Crystal	Space group	System	Functional	Remark	Result
yttrium orthoarsenate (YAsO4)	P21/c	-	rSCAN	-	hole effective mass m_h* harmonically averaged over directions 1.369 m₀
C24H20Si	P-421c	+1% biaxial strain in the (110) plane	r2SCAN+D3(BJ)	doubtful: the cell isn't fully relaxed	hole effective mass m_h* harmonically averaged over directions 2.704 m₀; ΔE vs. the undeformed cell 0.120 meV/atom; mean in-plane stress σ_∥ (positive = tensile) 0.226 GPa
ordered In0.6Al0.4P	R3m	-	WC	-	hole effective mass m_h* harmonically averaged over directions 0.224 m₀
ordered GeSe0.5Te0.5	Pmn21	-	rev-vdW-DF2	doubtful: the gap is so narrow that the bands may be inverted	hole effective mass m_h* harmonically averaged over directions 0.237 m₀
C10H10Cl2CdN6O2	P-1	+1.2% biaxial strain in the (001) plane	r2SCAN+D3(BJ)	doubtful	hole effective mass m_h* harmonically averaged over directions 2.690 m₀
Cs2BaGe2Te4	C2/m	on the lattice of Cs2BaSn2Te4	r2SCAN	-	hole effective mass m_h* harmonically averaged over directions 0.783 m₀
KBe2BO3H2	R32	on the lattice of KBe2BO3F2	r2SCAN	-	hole effective mass m_h* harmonically averaged over directions 1.981 m₀
Ca2Sc2O5 (calcium scandium oxide)	C2/m	-	PBEsol	doubtful	hole effective mass m_h* harmonically averaged over directions 1.398 m₀
Cs3TlF4 (cesium thallium fluoride)	R3m	-	PBEsol	-	hole effective mass m_h* harmonically averaged over directions 1.225 m₀
Sr2BiSbO4BrCl	Pm	-	r2SCAN	-	hole effective mass m_h* harmonically averaged over directions 1.502 m₀
La2TaNbO8 (lanthanum tantalum niobium oxide)	C2	+0.8% biaxial strain in the (100) plane	PBEsol	-	hole effective mass m_h* harmonically averaged over directions 1.955 m₀
CoIn2S4 (cobalt indium sulfide)	I-4	-	PBEsol	-	hole effective mass m_h* harmonically averaged over directions 1.069 m₀; max. atomic spin moment m_s 2.070 μ_B
Y6WO12 (yttrium tungsten oxide)	R-3	+1% uniaxial strain along [0001]	TASK	doubtful	hole effective mass m_h* harmonically averaged over directions 2.229 m₀
Ga5Al3TeSe7	P3m1	-2.25% biaxial strain in the (0001) plane, other dimensions held	LDA	doubtful: the gap is so narrow that the bands may be inverted	hole effective mass m_h* harmonically averaged over directions 0.255 m₀
ordered In0.5Al0.5Sb	R3m	+2% biaxial strain in the (0001) plane, other dimensions held	PBEsol	doubtful: the gap is so narrow that the bands may be inverted	hole effective mass m_h* harmonically averaged over directions 0.043 m₀
YHCl2	P63/mmc	-0.5% uniaxial strain along [1-100]	GLLB-SC	-	hole effective mass m_h* harmonically averaged over directions 3.021 m₀
BaSrPb4O6	Amm2	on the lattice of BaSrSn4O6	optB88-vdW	-	hole effective mass m_h* harmonically averaged over directions 0.563 m₀
MgCdZn4Se6 (magnesium cadmium zinc selenide)	P3m1	-	MS-PBEl	-	hole effective mass m_h* harmonically averaged over directions 0.416 m₀
Sc2MgGeO5	P3m1	-	rev-vdW-DF2	-	hole effective mass m_h* harmonically averaged over directions 3.194 m₀; 50th-percentile optical transition energy 6.303 eV
MgHF	Pmn21	-	vdW-DF-C09	-	hole effective mass m_h* harmonically averaged over directions 1.299 m₀
CaMg5As4	P-3m1	+2% biaxial strain in the (0001) plane, other dimensions held	PBEsol	-	hole effective mass m_h* harmonically averaged over directions 0.176 m₀; ΔE vs. the undeformed cell 7.501 meV/atom; mean in-plane stress σ_∥ (positive = tensile) 2.644 GPa
ordered SnS1.5Se0.5	P3m1	+2% biaxial strain in the (0001) plane	rev-vdW-DF2	-	hole effective mass m_h* harmonically averaged over directions 0.735 m₀; ΔE vs. the undeformed cell 7.682 meV/atom; mean in-plane stress σ_∥ (positive = tensile) 2.496 GPa
rock-salt NaCl	Fm-3m	+2.25% biaxial strain in the (110) plane	PBEsol	-	hole effective mass m_h* harmonically averaged over directions 1.319 m₀; ΔE vs. the undeformed cell 3.277 meV/atom; mean in-plane stress σ_∥ (positive = tensile) 1.031 GPa
Na2LiSbS4	I-4	-	TASK	-	hole effective mass m_h* harmonically averaged over directions 1.423 m₀
BaZn2Si2O7	Cmcm	+4.5% shear strain between [100] and [001]	r2SCAN	-	hole effective mass m_h* harmonically averaged over directions 2.614 m₀; 50th-percentile optical transition energy 11.94 eV; ΔE vs. the undeformed cell 4.740 meV/atom; shearing stress (τ) 2.415 GPa
C5H5ClIAs	P21/m	-	LDA	-	hole effective mass m_h* harmonically averaged over directions 2.703 m₀
As4Se2S3	C2/c	-2.4% uniaxial strain along [100]	rev-vdW-DF2	-	hole effective mass m_h* harmonically averaged over directions 0.306 m₀; 50th-percentile optical transition energy 3.010 eV; ΔE vs. the undeformed cell 3.044 meV/atom; σ (uniaxial, tension positive) -1.623 GPa
C18H10Cl2	P-1	at 2 GPa	rVV10	doubtful: two programs disagree under rVV10	hole effective mass m_h* harmonically averaged over directions 2.375 m₀
C3H9ClSi	P21/m	+3% biaxial strain in the (100) plane, other dimensions held	r2SCAN+D3(BJ)	doubtful	hole effective mass m_h* harmonically averaged over directions 2.359 m₀
MgZn4S3Se2	Imm2	-	WC	-	hole effective mass m_h* harmonically averaged over directions 0.376 m₀
C12F8N4O2	C2/m	-	r2SCAN+D3(BJ)	doubtful	hole effective mass m_h* harmonically averaged over directions 4.457 m₀
Tl2NbSCl5	I4mm	-	PBEsol	-	hole effective mass m_h* harmonically averaged over directions 0.641 m₀